Computed values

crystal	symmetry	system	theory	longest center-to-vertex distance in the Pd coordination polyhedron [Å]	lattice strain perpendicular to the (001) planes [%]
BaPd2SbBi	#25	+2.4% biaxial strain parallel to (001)	PBE	2.849	-2.630